First-principles data

crystal & space group & system & method & remark & result \\
\hline
wurtzite AlN & - & Si at the Al position (SiAl), charge 0, spin 1/2, about Cs symmetry, nucleus: Al with 4 N at 1.88 to 1.90 Å, 3.15 Å from the atom with the most spin & r2SCAN on HSE06 geometries & this charge is never the stable one; the isotropic part lacks core polarization & isotropic ²⁷Al hyperfine coupling a 71.1 MHz; axial ²⁷Al hyperfine coupling b (A∥ = a + 2b) 2.48 MHz \\
a-InGaO (In:Ga = 1:2) & - & H atom (neighbours Ga at 1.68 Å (which has 4 O), Ga at 1.80 Å (4 O); nearest O at 2.34 and 2.43 Å) at an O vacancy holding one H (charge -1; as H on metal; the missing O was bonded to 4 Ga; nearest metals Ga at 1.7 Å, Ga at 2.0 Å, Ga at 2.2 Å, Ga at 2.2 Å and Ga at 3.3 Å) & HSE06 on r2SCAN geometries & such values missed their lab check, which had only other elements; a learned potential made the glass; it may ionize in a larger cell; metals trap two of the electrons, and in HSE06 such forms are almost never as stable as charge +1 & quadrupole coupling C_Q of ²H -0.045 MHz; field-gradient asymmetry η 0.84 \\
O_i in an Ru(0001)/a-Al$_2$O$_3$/Ru(0001) stack & - & interface 1, 8.3 Å from the electrode's outer plane, in the amorphous Al$_2$O$_3$ film, 10.5×10¹³ /cm² & r²SCAN & one site in one model & charge state at the electrode's Fermi level -2 e; number of Bader electrons that the electrode gains from the defect -0.78; Bader charge of the O atom -1.72 e; length of the O atom's shortest bond, to Al 1.79 Å \\
H-terminated Si(110) & - & reaction BCl3(g) + H* → BCl2* + HCl(g) (exchange with a surface group; the two bonds swap partners) at a surface Si atom, A = 1.25 nm² per surface cell & rev-vdW-DF2//r2SCAN+rVV10 & not checked against measurements & adsorption energy before reaction (negative if bound) -0.28 eV; reaction energy (from the separated reactants to the separated products) 0.79 eV; reaction energy (from the separated reactants to the adsorbed products, before desorption) 0.63 eV; desorption energy of the gaseous product 0.15 eV \\
VSi$_2$ & P6$_2$22, No. 180 & vacancy-mediated V self-diffusion jump, migration path of 3.09 Å, initial-to-final site vector (0.5, 0, -0.33) in crystal coordinates & r2SCAN + a wind-force scattering model & this method missed its lab check; rough, as the atom's moment jumps along the path; not relaxed in its magnetic state; its sign is often wrong in transition metals & electron-wind coefficient K, the wind's effective charge times the resistivity (negative if pushed along the electron flow) (current along the jump) -135 μΩ cm; electron-wind coefficient K, the wind's effective charge times the resistivity (negative if pushed along the electron flow) (current along c) -18 μΩ cm; electron-wind coefficient K, the wind's effective charge times the resistivity (negative if pushed along the electron flow) (current across c) -236 μΩ cm \\
Cr substitutional at the Mo site of freestanding single-layer 2H-MoTe$_2$ & - & - & HSE & such values missed their lab check & transition level above valence band (+1/0) -0.11 eV; transition level below conduction band (+1/0) 1.68 eV; transition level relative to the vacuum level (+1/0) -5.32 eV; transition level above valence band (0/-1) 1.10 eV; transition level below conduction band (0/-1) 0.47 eV; transition level relative to the vacuum level (0/-1) -4.11 eV \\
SiF$_3$–OSiF$_3$ + H2O (aqueous Si–O cleavage, SiO$_2$ cluster model) & - & extra explicit H2O: 3, medium: pure water, path: associative, not the lowest found & ωB97M-V/SMD//B3LYP-D4 & this method missed its lab check; rough, as a constrained structure stands in for a saddle & Gibbs energy barrier at 25 °C (largest rise from the reactants or any minimum reached first) 32.8 kJ/mol \\
HfO$_2$ in the tetragonal P42/nmc phase & - & -3% biaxial strain relative to the polar phase's (111) plane, lowest-energy orientation for this phase & r²SCAN & not checked against measurements; the tetragonal cell is distorted, and is tetragonal only on average & mean optical permittivity 4.47 \\
a-InGaZnO$_4$ model prepared by cooling at 270 K/ps & - & 13 O atoms (those within 4 Å of the defect) at an O vacancy (charge 0; the missing O was bonded to 1 In and 2 Zn; nearest metals Zn at 1.4 Å, In at 1.7 Å, Zn at 1.8 Å, In at 3.2 Å and Zn at 3.5 Å) & r²SCAN & not checked against measurements; a learned potential made the glass; the structure isn't a minimum in HSE06 & mean initial-state O 1s binding-energy shift (relative to the same atoms without the defect) -0.03 eV \\
zinc-blende SiGe & F$\bar{4}$3m, No. 216 & vacancy–P complex (VSi–PGe), an ordered alloy, charge -1, spin 1, about C3v symmetry, nucleus: Ge with 4 Si at 2.40 to 2.42 Å, 4.12 Å from the atom with the most spin, mean of 6 alike & PBEsol on HSE06 geometries & the ground state is unsure; the isotropic part lacks core polarization & isotropic ⁷³Ge hyperfine coupling a -3.59 MHz; axial ⁷³Ge hyperfine coupling b (A∥ = a + 2b) -0.81 MHz \\
dried a-SiO$_2$ with strained, exposed Si atoms and 1.4 free OH groups per nm² & - & C atom (bonded to 2 H, C and S) of intact adsorbed BuSH, surface coverage 0.69 nm⁻² & HSE06 ΔSCF on r2SCAN+rVV10 geometries & not checked against measurements; one small patch, and a learned potential made the glass; the surface is metastable, as it has a lower form & core-level C 1s binding-energy shift (relative to C bonded to 2 H, C and S in gaseous BuSH) 0.92 eV \\
Gd- and F-doped o-ZrO$_2$ (Pca2₁), Gd on 3.12% of cation sites and F on 1.56% of anion sites & - & zero pressure, one Zr$_{31}$GdO$_{63}$F SQS & r2SCAN+rVV10 & - & density 6.097 g/cm³; effective polar phonon frequency 303 cm-1 \\
neutral complex [Zn(CH$_2$N$_5$)$_2$(H$_2$O)$_4$] in water & - & octahedral, singlet, ligand bound by 2 ring N; ligand, in any protonation state: 5-aminotetrazolate & ωB97M-V/SMD//B3LYP-D4 with no outer waters & - & HOMO energy -8.892 eV; LUMO energy (may be a diffuse state) 0.539 eV; continuum solvation energy -195.6 kJ/mol; dipole moment 12.01 D \\
aqueous cleavage of the Si-F bond of Si(OSiH3)(OH)2-F (a cluster model of fluorinated SiO2) by OH⁻ & - & associative attack at 1 molar etchant, with 3 more water molecules included explicitly & LC-ωPBE-D3(BJ)/SMD//B3LYP-D4 & this method missed its lab check & Gibbs energy of the reactant complex relative to the separated reactants (25 °C) -19.5 kJ/mol; Gibbs energy of the first transition state relative to the separated reactants (Si-O forms and 2 H transfers, 25 °C) 30.7 kJ/mol; Gibbs energy of the intermediate relative to the separated reactants (adduct, 25 °C) -21.4 kJ/mol; Gibbs energy of the second transition state relative to the separated reactants (Si-F breaks, 25 °C) -10.7 kJ/mol; Gibbs energy of the product complex relative to the separated reactants (25 °C) -39.7 kJ/mol \\
uncovered (111) face of CoSi$_2$ with a terminal silicon–cobalt–silicon trilayer & - & C atom (bonded to 3 H and O) of intact adsorbed MeOH, surface coverage 0.91 nm⁻² & PBEsol ΔSCF on r2SCAN+rVV10 geometries & its lab check passed, but had no case like this & core-level C 1s binding energy (from the Fermi level, calibrated to one measured line) 286.61 eV \\
NH$_2$* → NH* + H* on Mo(110) precovered with 12.5 × 10¹⁴ NH cm⁻² & - & in-plane cell area 1.12 nm² & RPBE//rev-vdW-DF2 & the barrier may be too high, as the path starts above the reactants' lowest state & activation barrier from the adsorbed reactant 1.17 eV; energy of the transition state less that on the clean surface, both relative to the gas 1.36 eV \\